Calculated properties

Cs₂SeN₂ (#166) by BEEF-vdW -> minimum optical phonon frequency ω_min at the Γ point (imaginary modes negative) 56.44 cm^-1